DFT results

Q: What does r2SCAN give for an added chlorine atom in amorphous TaN (in one cell, at the highest saddle of the easiest endless path, with nearby atoms Ta 2.29, Ta 2.32, N 2.46, N 2.50, N 2.58, Ta 2.63 Å away) (remark: a learned potential made the glass)?
A: The imaginary vibrational frequency of Cl in the fixed host (lowest of three modes) is 33 cm⁻¹, the partial-Hessian vibrational frequency (only the Cl atom displaced, middle of three modes) is 346 cm^-1 and the vibrational frequency ν_max of Cl (highest of 3 modes, fixed host) is 495 cm^-1.